Simulation summary

Calculations on Te_Cd in Cd7ZnTe8 (space group No. 216) (site 4a at 0 0 0) with r²SCAN+rVV10 with HSE06 band edges (remark: further charges may be stable) yield a number of unpaired electrons in the +2 charge state of 0.00, a number of unpaired electrons in the +1 charge state of 1 and a number of unpaired electrons in the 0 charge state of 0.00.

Calculations on O_i in ilmenite-type magnesium metagermanate (space group No. 148) with r²SCAN with HSE06 band edges (remark: further charges may be stable) yield a number of unpaired electrons in the +2 charge state of 0.00, a number of unpaired electrons in the +1 charge state of 1, a number of unpaired electrons in the 0 charge state of 0.00 and a number of unpaired electrons in the -2 charge state of 0.00.

With r²SCAN+rVV10 with HSE06 band edges, we obtain for Sc_Mo in 2H-molybdenum(IV) sulfide (remark: further charges may be stable) a number of unpaired electrons in the 0 charge state of 1, a number of unpaired electrons in the -1 charge state of 0.00 and a number of unpaired electrons in the -2 charge state of 1.

With r²SCAN with HSE06 band edges, we obtain for a Mn dopant on an Y site in O$_4$SrY$_2$ (space group Cmcm) (remark: further charges may be stable) a number of unpaired electrons in the +2 charge state of 2, a number of unpaired electrons in the +1 charge state of 3, a number of unpaired electrons in the 0 charge state of 4 and a number of unpaired electrons in the -1 charge state of 5.

Calculations on C on P's site in BaGe2P2 (space group P42mc) with r²SCAN with HSE06 band edges yield a number of unpaired electrons in the 0 charge state of 1 and a number of unpaired electrons in the -1 charge state of 0.00.

Calculations on N_Se in Cu2CdSnSe2S2 (space group No. 5) with r²SCAN with HSE06 band edges yield a number of unpaired electrons in the 0 charge state of 1 and a number of unpaired electrons in the -1 charge state of 0.00.

Calculations on Si_Ti in Ti2O(PO4)2 (space group No. 2) (site 2i at 0.14 0.38 0.31) with r²SCAN with HSE06 band edges yield a number of unpaired electrons in the +1 charge state of 1 and a number of unpaired electrons in the 0 charge state of 0.00.

Calculations on La on Ga's site in La2CuGaSe5 (space group Cmc21) with r²SCAN+rVV10 with HSE06 band edges yield a number of unpaired electrons in the +1 charge state of 1 and a number of unpaired electrons in the 0 charge state of 0.00.